Calculated properties

Task: estimate the GGA-PBEsol result for a (010)-oriented surface of Cs$_{2}$Rb (Fmmm) (d$_{slab}$ = 15.1 Å).
Answer: surface energy per unit area 0.08 J m-2

Q: What does GGA-PBE give for a (001)-oriented surface of ReCoP (Pnma) (d$_{slab}$ = 10.1 Å)?
A: The surface energy per unit area is 2.22 J m-2.